Computed values

1. Al(CH3)3 adsorbed on Al-precovered Mo(321) with 5.4 Al atoms per nm², 1.11 nm² cell: r²SCAN+rVV10//rev-vdW-DF2 (remark: the same calculation in rev-vdW-DF2 missed its lab check on clean surfaces; an adsorbed state may be short-lived; it may split as it lands) adsorption energy E_ads (negative = bound) -1.85 eV, adsorption energy relative to that on the clean surface (positive = destabilized) 0.99 eV
2. CH3 on acac-precovered Ir(111) (1.9 acac/nm²), 1.61 nm² cell, acac: acetylacetonate: RPBE//rev-vdW-DF2 (remark: the same calculation in rev-vdW-DF2 missed its lab check on clean surfaces) adsorption energy E_ads (negative = bound) -1.72 eV